Computed values

A sheet of BiTeI (-1% biaxial strain in its plane) was studied in BLYP, where its calculated smallest direct gap equals 1.869 eV.
Within HSE03, Na₄SSe (Amm2, #38) (on the lattice of Ag4SSe) is found to have a calculated smallest direct gap of 2.474 eV.
Mg3SeTe2 (I-4m2) was studied in HSE06, where its calculated smallest direct gap equals 3.038 eV.
Within r2SCAN0, Cd₃SSeTe (P3m1, #156) is found to have a calculated smallest direct gap of 1.719 eV.